First-principles data

- CoFe, (010) film, around 12 Å thick, {110} surface in the parent cubic setting, substitutional Mn on the outermost Fe sites: DFT-LDA work function 4.85 eV
- monoclinic KSbO2 (C2/c, No. 15), (001) slab, d_slab = 6.9 Å: PBE+D3(BJ) valence band maximum below the vacuum level 4.42 eV
- Ir2Pd (I4/mmm), Ag substituting for Ir, 1 in 18: DFT (PBE) length of lattice vector a 2.756 Å, length of lattice vector c 11.75 Å, mean dopant-site bond length (CN = 12) 2.770 Å, ΔV_atom/V_atom 0.633 %
- AlInGa2As4 (Pm): r2SCAN meta-GGA calculated bandgap energy 0.61 eV
- SnSi7 (I-42m): r2SCAN meta-GGA length of lattice vector a 5.581 Å, length of lattice vector c 11.12 Å
- rhombohedral InAlO3 (R32, No. 155), silicon on the indium site (Si_In), 1/8 substitution: PET-OMat-S (machine-learned potential) substitution energy -1.56 eV
- cubic ordered ZnTe0.75Se0.25 (P-43m, No. 215): MACE-MPA-0 (machine-learned potential) formation energy from the elements -0.54 eV atom⁻¹
- Hf2S3Se (Cm): rVV10 calculated bandgap energy 0.84 eV
- orthorhombic PtPdSi2 (Pmc2_1, No. 26), (010) slab, d_slab = 6.0 Å: RPBE (remark: doubtful: it includes the strain energy of another functional's geometry) specific surface energy 1.74 J/m^2
- monoclinic ordered W0.5Mo0.5 (P2/m, No. 10): DFT (PBEsol) mean W–neighbor distance (8 nearest neighbors) 2.725 Å
- orthorhombic ScVTa2O8 (Imm2, No. 44): DFT (PBEsol) formation energy from the elements -2.90 eV atom⁻¹
- B27-titanium monoboride: DFT (PBEsol) near-Fermi-level density of states (DOS, window half-width ≈ 0.2 eV) 0.498 states/eV per atom